{"compound": "acetone adsorbed on bare Rh(111)", "system": "molecular adsorbate, areal density 1.01 nm⁻²", "method": "vdW-DF2", "shortest bond from adsorbate C to surface Rh [Å]": 2.20}
{"compound": "CH3 adsorbed on Al/Rh-terminated RhAl(110) precovered with 7.9 CH3 per nm²", "system": "periodic surface cell of 1.01 square nanometres", "method": "rev-vdW-DF2", "shortest bond from adsorbate C to surface Rh [Å]": 2.21, "shortest bond from adsorbate C to surface Al [Å]": 2.46, "longest C-H bond length within the adsorbate [Å]": 1.11}